DFT results

PET-OMAD-S (machine-learned potential) gives a neutral Pt vacancy in Zr2PtPdAl2 in P-6m2 (36-atom cell, from the pure elements) a formation energy of 3.49 eV.
r²SCAN predicts that a neutral Ba monovacancy ($\mathrm{V_{Ba}}$) (12-fold site) in Ba$_5$Bi$_3$O in Fmmm (36-atom supercell, elemental reference states) has a formation energy of 2.84 eV.
PET-OMat-S (machine-learned potential) predicts that a neutral Te monovacancy ($\mathrm{V_{Te}}$) (site 3 of 3) in Ti$_2$Mo$_2$S$_5$Te$_3$ in P3m1 (36-atom supercell, elemental reference states) (remark: doubtful: it includes the strain energy of another functional's geometry) has a formation energy of 2.11 eV.
PBEsol predicts that a neutral C interstitial in ScVFe4 in F-43m (24-atom cell, from the pure elements) (remark: doubtful) has a formation energy of 0.15 eV.
LDA gives a neutral interstitial N atom ($\mathrm{N_{i}}$) in ZrPtNi$_4$ in F$\bar{4}$3m (24-atom supercell, elemental reference states) (remark: doubtful: it includes the strain energy of another functional's geometry) a formation energy of 0.46 eV.
rVV10 gives neutral interstitial Co ($\mathrm{Co_{i}}$) in UCoGa$_5$ in P4/mmm (28-atom supercell, elemental reference states) (remark: doubtful) a formation energy of 0.75 eV.
PET-OMat-S (machine-learned potential) gives a neutral In monovacancy ($\mathrm{V_{In}}$) (site 3 of 4) in ordered In$_2$S$_{1.5}$Se$_{1.5}$ in Cm (30-atom supercell, elemental reference states) a formation energy of 3.72 eV.
mBEEF predicts that a neutral Al monovacancy ($\mathrm{V_{Al}}$) (next to 4 Sb) in Ga$_2$Al$_4$AsSb$_5$ in C2 (36-atom supercell, elemental reference states) (remark: doubtful: it includes the strain energy of another functional's geometry) has a formation energy of 3.15 eV.
HSE06 predicts that a neutral Se monovacancy ($\mathrm{V_{Se}}$) in Nb$_4$GaTe$_6$Se$_2$ in Imm2 (26-atom supercell, elemental reference states) (remark: doubtful: it includes the strain energy of another functional's geometry) has a formation energy of 3.73 eV.
optPBE-vdW gives a neutral N-on-C antisite defect ($\mathrm{N_{C}}$) in HfZr$_3$CN$_3$ in Pm$\bar{3}$m (32-atom supercell, elemental reference states) a formation energy of -1.62 eV.
PET-OMat-S (machine-learned potential) gives a neutral Pt-on-Si antisite defect ($\mathrm{Pt_{Si}}$) in CaPt$_2$ZnSi in P4/nmm (30-atom supercell, elemental reference states) a formation energy of 1.18 eV.
LDA predicts that a neutral Ga monovacancy ($\mathrm{V_{Ga}}$) (site 1 of 4) in In$_4$Ga$_4$As$_7$Sb in Pm (32-atom supercell, elemental reference states) (remark: doubtful: it includes the strain energy of another functional's geometry) has a formation energy of 2.46 eV.
optPBE-vdW gives a neutral Ag monovacancy ($\mathrm{V_{Ag}}$) (site 2 of 3) in CaAg$_6$Al$_6$ in C2/m (26-atom supercell, elemental reference states) (remark: doubtful: it includes the strain energy of another functional's geometry) a formation energy of 0.68 eV.
r²SCAN predicts that a neutral La vacancy (next to 3 Ge and 3 Te) in La6Ge2Te3S in P-1 (36-atom cell, from the pure elements) has a formation energy of 4.16 eV.
PBEsol predicts that a neutral S-on-Pb antisite (next to 5 S and 1 Se) in Pb7S6Se in R-3 (28-atom cell, from the pure elements) (remark: doubtful) has a formation energy of 2.27 eV.
HSE06 gives a neutral Mo monovacancy ($\mathrm{V_{Mo}}$) (site 2 of 2) in ordered TaW$_{0.25}$Mo$_{0.75}$ in Pmmm (32-atom supercell, elemental reference states) (remark: doubtful: it includes the strain energy of another functional's geometry) a formation energy of 3.73 eV.
PBEsol gives a neutral Sn-on-Cu antisite defect ($\mathrm{Sn_{Cu}}$) in PdCuSn in I4/mmm (30-atom supercell, elemental reference states) a formation energy of 0.08 eV.
r²SCAN gives a neutral Ta-on-Zr antisite (6-fold site) in Zr5TaSb2 in C2/c (32-atom cell, from the pure elements) a formation energy of 1.03 eV.
PBEsol gives a neutral interstitial H atom ($\mathrm{H_{i}}$) in Ra$_2$YMoO$_6$ in Fm$\bar{3}$m (30-atom supercell, elemental reference states) (remark: doubtful: the cell's symmetry or starting geometry may have kept it from a lower structure) a formation energy of 2.30 eV.
PET-MAD-S 1.6 (machine-learned potential) gives a neutral Ga monovacancy ($\mathrm{V_{Ga}}$) (site 1 of 3) in Sc$_4$PdGa$_3$ in Pmm2 (32-atom supercell, elemental reference states) a formation energy of 2.00 eV.
PBEsol predicts that a neutral Ag-on-Pd antisite (next to 2 Ag and 10 Pd) in Pd3Ag in Cmmm (32-atom cell, Ag-rich) has a formation energy of -0.05 eV.
SOGGA11 predicts that a neutral interstitial Li atom ($\mathrm{Li_{i}}$) in Pt$_5$S$_3$Se$_6$Te in P3m1 (45-atom supercell, elemental reference states) (remark: doubtful: it includes the strain energy of another functional's geometry) has a formation energy of -2.31 eV.
rev-vdW-DF2 gives a neutral Sn monovacancy ($\mathrm{V_{Sn}}$) (site 3 of 5) in ordered Sn$_{0.3125}$Ge$_{0.3125}$Si$_{0.375}$ in P1 (32-atom supercell, elemental reference states) (remark: doubtful: it includes the strain energy of another functional's geometry) a formation energy of 0.64 eV.
HSE06 gives a neutral Zn vacancy (site 1 of 2) in HgZnSe2 in P1 (32-atom cell, from the pure elements) (remark: doubtful: it includes the strain energy of another functional's geometry) a formation energy of 3.95 eV.